Crystal	Symmetry	Case	Theory	Result
CdMg2S4Zn	Pmn21, orthorhombic	(110) slab	r2SCAN	surface energy 0.5 J/m²
lithium niobite	P63/mmc, hexagonal	-	r2SCAN, on the structure from r2SCANh	electronic permittivity in r2SCAN 8.22